Simulation summary

With HSE06, we obtain for a La–Ga defect pair (La(Al)–Ga(Al)) in α-aluminium oxide (space group R-3c) (charge -1, spin 1/2, about C1 symmetry, nucleus: O with 3 Al at 1.84 to 1.97 Å, 2.28 Å from the atom with the most spin) (remark: this charge is never the stable one) a ¹⁷O hyperfine coupling (Axx + Ayy + Azz)/3 of -47.1 MHz, an anisotropic part b of the ¹⁷O hyperfine interaction (A∥ = a_iso + 2b) of -5.03 MHz, a CQ(¹⁷O) of 2.93 MHz, a η of 0.47, a net unpaired spin inside the atomic Voronoi polyhedron of 0.036 electrons and a s-orbital spin population in the atom's PAW sphere of 0.005 electrons.
Calculations on Se replacing O (Se(O)) in baddeleyite (zirconium oxide) (charge +1, spin 1/2, on the O site with 3 Zr at a mean 2.09 Å, about C1 symmetry, nucleus: O with 3 Zr at 2.09 to 2.20 Å, 2.58 Å from the atom with the most spin) with DD-PBE0 on HSE06 geometries (remark: this charge is never the stable one) yield a ¹⁷O hyperfine coupling (Axx + Ayy + Azz)/3 of -11.6 MHz, an anisotropic part b of the ¹⁷O hyperfine interaction (A∥ = a_iso + 2b) of -7.32 MHz, a CQ(¹⁷O) of -1.28 MHz and a net unpaired spin inside the atomic Voronoi polyhedron of 0.045 electrons.
Calculations on N on O's site next to N on O's site in HfO2 (space group Pca21) (charge +3, spin 1/2, on the O site with 3 Hf at a mean 2.10 Å and the O site with 4 Hf at a mean 2.18 Å, about C1 symmetry, nucleus: O with 3 Hf at 2.02 to 2.10 Å, 2.87 Å from the atom with the most spin) with DD-PBE0 on HSE06 geometries (remark: the electron may be partly the host's own) yield a ¹⁷O hyperfine coupling (Axx + Ayy + Azz)/3 of -6.54 MHz, an anisotropic part b of the ¹⁷O hyperfine interaction (A∥ = a_iso + 2b) of -2.50 MHz and a net unpaired spin inside the atomic Voronoi polyhedron of 0.014 electrons.